First-principles data

alpha-GaN, Sc–Li complex (Sc_{Ga}–Li_{Ga}), charge 0, spin 1, about Cs symmetry, nucleus: Ga with 4 N at 1.93 to 1.95 Å, 1.95 Å from the atom with the most spin, mean of 2 alike by DD-PBE0 on HSE06 geometries -> CQ(⁶⁹Ga) 13.2 MHz, Voronoi spin population of the atom -0.005 electrons